Calculated properties

## hexagonal CdS, hydrogen at the sulfur position
HSE06 results
nearest-neighbour H–Cd distance, charge state +1: 1.94 Å
Δr(H) from the lattice site, q = +1: 0.66 Å